1. Sc2InAl5 (space group P4/mmm), pair: Al In: a learned potential cost of the cheapest exchange of two atoms by a learned potential, in cells that it relaxed and DFT didn't -0.04 eV, height of the lowest other order in the smallest cells, or in any if it lies clearly below the crystal, by a learned potential, in cells that it relaxed and DFT didn't -9 meV per atom
2. TiTa₃ (space group Fm3̄m, cubic), pair: Ta Ti: a learned potential cost of the cheapest exchange of two atoms by a learned potential, in cells that it relaxed and DFT didn't -0.16 eV, height of the lowest other order in the smallest cells, or in any if it lies clearly below the crystal, by a learned potential, in cells that it relaxed and DFT didn't -29 meV per atom
3. Li₃Nb₃MoRu₄Ge₄ (space group R3m, rhombohedral), pair: Mo Nb: a learned potential cost of the cheapest exchange of two atoms by a learned potential, in cells that it relaxed and DFT didn't -0.22 eV, height of the lowest other order in the smallest cells, or in any if it lies clearly below the crystal, by a learned potential, in cells that it relaxed and DFT didn't -5 meV per atom
4. Ti₂Nb₂V₃Zn₅ (space group P6̄m2, hexagonal), pair: V Zn: a learned potential cost of the cheapest exchange of two atoms by a learned potential, in cells that it relaxed and DFT didn't 0.25 eV, height of the lowest other order in the smallest cells, or in any if it lies clearly below the crystal, by a learned potential, in cells that it relaxed and DFT didn't 26 meV per atom